When the reaction [C6H6N]* + HfCl4 → Cl* + [C6H6N]HfCl3 at a full inhibitor layer of aniline (bound by aniline → C6H6N* + ½ H2; 4.3 per nm²), less one molecule per cell, on clean NiAl(110) (slab cell with a surface area of 0.92 nm²) is calculated with rev-vdW-DF2//r²SCAN+rVV10 (remark: not checked against measurements; from a constrained structure, not a true saddle), the ETS relative to the separated reactants is -0.07 eV and the reaction barrier from the adsorbed state is 0.46 eV.
When the reaction O-H* + HfCl4 → O-HfCl3* + HCl at a full inhibitor layer of hexanethiol (bound by HexSH + OH* → C6H13S* + H2O; 4.2 per nm²) on amorphous HfO2 with 6.7 OH per nm² (1.19 nm² cell) is calculated with rev-vdW-DF2//r²SCAN+rVV10 (remark: not checked against measurements; from a constrained structure, not a true saddle; one patch of a glass that a learned potential made; the true top may be higher), the ETS relative to the separated reactants is 0.66 eV, the reaction barrier from the adsorbed state is 1.05 eV and the ΔE‡ shift of the TS level by the inhibitor (inhibited − uninhibited, best site on each) is 1.97 eV.
We ran optB88-vdW//r²SCAN+rVV10 on the reaction Si2Cl6 → Si2Cl3* + Cl* + Cl* + Cl* (in which further bonds part too) on clean W(110) surface (slab cell with a surface area of 1.13 nm²) (remark: r2SCAN+rVV10 missed its lab check on barriers) and found that its ETS relative to the separated reactants is -0.57 eV.
We ran r²SCAN+rVV10 on the reaction [C4H10O3P]H* + HfCl4 → [C4H10O3P]HfCl3* + HCl at a full inhibitor layer of butylphosphonic acid (bound by BuPO3H2 + OH* → PC4H10O3* + H2O; 3.4 per nm²), less one molecule per cell, on a-TiO2 with an OH site density of 4.1 sites/nm² (slab cell with a surface area of 1.46 nm²) (remark: not checked against measurements; an unconfirmed saddle; one patch of a glass that a learned potential made; the reference layer relaxed to a lower form) and found that its ETS relative to the separated reactants is -0.64 eV and its reaction barrier from the adsorbed state is 0.72 eV.
We ran r²SCAN+rVV10 on the reaction [C2H6N]* + MoO2Cl2 → Cl* + [C2H6N]MoO2Cl at a full inhibitor layer of (dimethylamino)trimethylsilane (bound by SiMe3(NMe2) → SiC3H9* + C2H6N*; 0.7 per nm²) on amorphous SiO2 dried to 1.4 free OH per nm², with strained Si atoms exposed (slab cell with a surface area of 1.45 nm²) (remark: not checked against measurements; one patch of a glass that a learned potential made; the slab has a lower form) and found that its ETS relative to the separated reactants is 1.08 eV, its reaction barrier from the adsorbed state is 1.95 eV, its ΔE, separated reactants → adsorbed products is -0.67 eV and its reaction energy from the separated reactants to the separated products is 0.05 eV.
When the reaction Si-C + H2O → Si-OH + H-C of one molecule with one Si-C bond in hydrogenated amorphous silicon carbide (SiC:H) with 42% H (modelled as Si40C44H60) (lowest found in a search over such bonds) is calculated with r²SCAN on r²SCAN+rVV10 geometries (remark: barely checked against measurements; the glass is a bond-switching model; probably about 0.2 eV too low, to judge by coupled cluster on molecules), the reaction barrier measured from the free molecule and the empty glass is 1.20 eV.
We ran HSE06-D3(BJ)//r²SCAN+rVV10 on the reaction Mo(PhEt)2 → Mo(PhEt)* + PhEt (Mo(PhEt)2 = bis(ethylbenzene)molybdenum) at a full inhibitor layer of butanal (bound by butanal → C4H8O*; 0.9 per nm²) on a-Si3N4 with 4.3 NH2/nm² and 4.3 NH/nm² (slab cell with a surface area of 1.16 nm²) (remark: not checked against measurements; from a constrained structure, not a true saddle; its edge-sharing tetrahedra may be unusually reactive; one patch of a glass that a learned potential made; the slab has a lower form) and found that its ETS relative to the separated reactants is 0.36 eV and its ΔE‡ shift of the TS level by the inhibitor (inhibited − uninhibited, best site on each) is -0.34 eV.
When the reaction O-[C4H12NSi]* + HfCl4 → O-HfCl3* + [C4H12NSi]Cl* at a full inhibitor layer of (dimethylamino)trimethylsilane (bound by SiMe3(NMe2) → SiC4H12N* + CH3*; 0.9 per nm²) on bare amorphous Al2O3 substrate (slab cell with a surface area of 1.11 nm²) is calculated with rev-vdW-DF2//r²SCAN+rVV10 (remark: not checked against measurements; from a constrained structure, not a true saddle; one patch of a glass that a learned potential made), the ETS relative to the separated reactants is 0.27 eV and the reaction barrier from the adsorbed state is 2.36 eV.
We ran optB88-vdW//r²SCAN+rVV10 on the reaction O-H* + HfCl4 → O-HfCl3* + HCl at a full inhibitor layer of ethanol (bound by EtOH + OH* → C2H5O* + H2O; 4.5 per nm²), less one molecule per cell, on hydroxylated m-ZrO2(-111) with 4.5 bridging OH/nm² (slab cell with a surface area of 1.33 nm²) (remark: not checked against measurements; from a constrained structure, not a true saddle; the true top may be higher) and found that its ETS relative to the separated reactants is -2.01 eV, its reaction barrier from the adsorbed state is 0.61 eV and its ΔE‡ shift of the TS level by the inhibitor (inhibited − uninhibited, best site on each) is 0.10 eV.
We ran rev-vdW-DF2//r²SCAN+rVV10 on the reaction Ru(tmm)(CO)3 → Ru(tmm)(CO)2* + CO* (Ru(tmm)(CO)3 = tricarbonyl(trimethylenemethane)ruthenium) at a full inhibitor layer of iodoethane (bound by EtI → C2H4* + I* + ½ H2; 2.5 per nm²) on bare Ru(0001) (1.57 nm² cell) (remark: not checked against measurements; from a constrained structure, not a true saddle; the inhibitors move aside, over an unknown barrier; the top may be a constrained point on the way into the layer) and found that its ETS relative to the separated reactants is 0.73 eV and its ΔE‡ shift of the TS level by the inhibitor (inhibited − uninhibited, best site on each) is 4.07 eV.
We ran ωB97M-V//r²SCAN+rVV10 on the reaction O-H* + HfCl4 → O-HfCl3* + HCl at a full inhibitor layer of (dimethylamino)trimethylsilane (bound by SiMe3(NMe2) + H* → SiC3H9* + C2H7N; 3.4 per nm²) on a-InGaZnO4 with an OH site density of 6.9 sites/nm² (slab cell with a surface area of 1.16 nm²) (remark: not checked against measurements; from a constrained structure, not a true saddle; one patch of a glass that a learned potential made; the slab has a lower form; the true top may be higher) and found that its ETS relative to the separated reactants is 1.20 eV, its reaction barrier from the adsorbed state is 1.63 eV and its ΔE‡ shift of the TS level by the inhibitor (inhibited − uninhibited, best site on each) is 2.97 eV.
When the reaction Hf(NMe2)4 → C8H23HfN4* + H* (by C-H scission; Hf(NMe2)4 = tetrakis(dimethylamido)hafnium) at a full inhibitor layer of butanal (bound by butanal → C4H7O* + ½ H2; 5.9 per nm²), less one molecule per cell, on clean Mo(110) surface (slab cell with a surface area of 1.54 nm²) is calculated with optB88-vdW//r²SCAN+rVV10 (remark: not checked against measurements), the ETS relative to the separated reactants is 1.28 eV, the reaction barrier from the adsorbed state is 2.22 eV and the ΔE‡ shift of the TS level by the inhibitor (inhibited − uninhibited, best site on each) is 4.06 eV.
When the reaction Mo(cht)(CO)3 → C10H7MoO3* + H* (by C-H scission, on the surface's metal atoms; Mo(cht)(CO)3 = tricarbonyl(cycloheptatriene)molybdenum) at a full inhibitor layer of butanethiol (bound by BuSH → C4H9S* + ½ H2; 5.6 per nm²), less one molecule per cell, on clean TiN(100) (slab cell with a surface area of 1.78 nm²) is calculated with rev-vdW-DF2//r²SCAN+rVV10 (remark: not checked against measurements; from a constrained structure, not a true saddle; the inhibitors move aside, over an unknown barrier; the reference layer relaxed to a lower form), the ETS relative to the separated reactants is 3.04 eV, the reaction barrier from the adsorbed state is 3.54 eV and the ΔE‡ shift of the TS level by the inhibitor (inhibited − uninhibited, best site on each) is 3.21 eV.
When the reaction [C4H9S]* + Hf(NMe2)4 → NMe2* + [C4H9S]Hf(NMe2)3 (Hf(NMe2)4 = tetrakis(dimethylamido)hafnium) at a full inhibitor layer of butanethiol (bound by BuSH → C4H9S* + H*; 5.1 per nm²), less one molecule per cell, on bare C54-TiSi2(001) (1.57 nm² cell) is calculated with r²SCAN+rVV10 (remark: not checked against measurements; from a constrained structure, not a true saddle; the slab has a lower form; the true top may be higher), the ETS relative to the separated reactants is 1.34 eV and the reaction barrier from the adsorbed state is 2.03 eV.
When the etch step (*Si)GeBr3 + H(g) → *Si• + GeHBr3(g) (H• breaking the last Ge-Si back bond, from the Ge side) on Si(111) terminated with one H per outermost Si atom (A = 1.15 nm² per surface cell) is calculated with HSE06-D3(BJ)//r²SCAN+rVV10 with a CCSD(T) cluster correction (remark: this method missed its lab check on barriers; semilocal DFT tends to lower or remove radicals' barriers; the saddle covers only a later part of the step), the transition state energy with respect to the separated reactants is 0.18 eV.
We ran rev-vdW-DF2//r²SCAN+rVV10 on the reaction [C4H4N]* + HfCl4 → Cl* + [C4H4N]HfCl3* at a full inhibitor layer of pyrrole (bound by pyrrole → C4H4N* + ½ H2; 4.0 per nm²) on clean Cu(111) surface (slab cell with a surface area of 1.48 nm²) (remark: not checked against measurements; an unconfirmed saddle) and found that its ETS relative to the separated reactants is -0.66 eV and its reaction barrier from the adsorbed state is 0.25 eV.
We ran r²SCAN+rVV10 on the reaction CoCp2 → Co(C5H5)* + C5H5* (CoCp2 = bis(cyclopentadienyl)cobalt) at a full inhibitor layer of acetylacetone (enol) (bound by Hacac → C5H7O2* + ½ H2; 2.7 per nm²) on bare Co(0001) (1.47 nm² cell) (remark: not checked against measurements; a structure isn't fully relaxed; a surface atom is drawn up, over an unknown barrier; from a constrained structure, not a true saddle; the inhibitors move aside, over an unknown barrier) and found that its ETS relative to the separated reactants is 4.06 eV, its reaction barrier from the adsorbed state is 4.68 eV and its ΔE‡ shift of the TS level by the inhibitor (inhibited − uninhibited, best site on each) is 5.24 eV.
We ran r²SCAN on r²SCAN+rVV10 geometries on the reaction Si-O + HCl → Si-Cl + H-O of one molecule with one Si-O bond in a-SiO2 with OH:Si = 1:6 (Si36O75H6 cell) (one representative site, d(Si–O) = 1.64 Å, ∠Si–O–Si = 132°, attacked Si bound to 4 O, leaving O to 2 Si) (remark: barely checked against measurements; the glass is a bond-switching model; probably about 0.2 eV too low, to judge by coupled cluster on molecules; the highest of 2 saddles; includes a lasting rearrangement of the glass) and found that its reaction barrier measured from the free molecule and the empty glass is 1.94 eV.
When the reaction Si-CH3 + H2 → Si-H + CH4 of one molecule with one Si-CH3 bond in a-SiCN:H with 39 at.% H (modeled as Si36N22C28H54) (scissile bond of 1.87 Å chosen to give a low-energy transition structure, attacked Si center bearing 2 N and 2 C, departing C bearing 3 H and 1 Si, angled 109°, 110° and 114° from that bond) is calculated with r²SCAN on r²SCAN+rVV10 geometries (remark: barely checked against measurements; the glass is a bond-switching model; other bonds change too; probably about 0.2 eV too low, to judge by coupled cluster on molecules), the reaction barrier measured from the free molecule and the empty glass is 2.66 eV and the ΔE‡ relative to the molecule's lowest minimum beside the bond is 2.66 eV.
We ran optB88-vdW//r²SCAN+rVV10 on the reaction O-[C6H11]* + Hf(NMe2)4 → O-Hf(NMe2)3* + [C6H11]NMe2 (Hf(NMe2)4 = tetrakis(dimethylamido)hafnium) at a full inhibitor layer of 3-hexyne (bound by hexyne + H* → C6H11*; 2.8 per nm²) on Cu2O(100) surface bearing 5.6 bridging OH groups per nm², representing the native oxide of copper (slab cell with a surface area of 1.43 nm²) (remark: not checked against measurements; a higher saddle may lie on the way; from a constrained structure, not a true saddle) and found that its ETS relative to the separated reactants is 2.67 eV and its reaction barrier from the adsorbed state is 3.45 eV.
We ran PBE0-D3(BJ) on r²SCAN+rVV10 geometries on the reaction Si-CH3 + NH3 → Si-NH2 + CH4 of one molecule with one Si-CH3 bond in low-k organosilicate glass (SiCOH) with a 1:1 CH3:Si ratio (Si22C22O33H66 supercell) (lowest value found among bonds of this type) (remark: barely checked against measurements; the glass is a bond-switching model; probably about 0.2 eV too low, to judge by coupled cluster on molecules; the molecule may have easier ways to react) and found that its reaction barrier measured from the free molecule and the empty glass is 1.73 eV.
When the reaction B-O + H2 → B-H + H-O of one molecule with one B-O bond in borophosphosilicate glass with three B and two P to 14 Si (modelled as Si28B6P4O75) (at one 1.36 Å bond picked for a low product, with the attacked B bonded to 3 O, and the leaving O to 1 B and 1 Si at an angle of 149° to the bond) is calculated with r²SCAN+rVV10 (remark: barely checked against measurements; the glass is a bond-switching model; probably about 0.2 eV too low, to judge by coupled cluster on molecules), the reaction barrier measured from the free molecule and the empty glass is 2.06 eV and the ΔE‡ relative to the molecule's lowest minimum beside the bond is 2.16 eV.
We ran PBE0-D3(BJ) on r²SCAN+rVV10 geometries on the reaction Si-N + HF → Si-F + H-N of one molecule with one Si-N bond in non-crystalline Hf2Si2O5N2 (single representative site, d(Si–N) = 1.7 Å, attacked Si coordination: 2 O + 2 N, leaving N coordination: 3 Si, ∠Si–N–Si = 122° and 123° to the breaking bond) (remark: barely checked against measurements; a learned potential made the glass; probably about 0.2 eV too low, to judge by coupled cluster on molecules; the search is unsure in glasses with a metal; the attacked bond doesn't fully break; a higher saddle may lie on the way) and found that its reaction barrier measured from the free molecule and the empty glass is 0.99 eV.
When the reaction O-H* + MoCl5 → O-MoCl4* + HCl at a full inhibitor layer of butanethiol (bound by BuSH + OH* → C4H9S* + H2O; 4.1 per nm²), less one molecule per cell, on a-MoO3 with 4.1 OH/nm² (Mo native oxide model) (slab cell with a surface area of 1.46 nm²) is calculated with HSE06-D3(BJ)//r²SCAN+rVV10 (remark: not checked against measurements; from a constrained structure, not a true saddle; one patch of a glass that a learned potential made; the products lie above the transition state), the ETS relative to the separated reactants is -0.05 eV and the ΔE‡ shift of the TS level by the inhibitor (inhibited − uninhibited, best site on each) is 0.07 eV.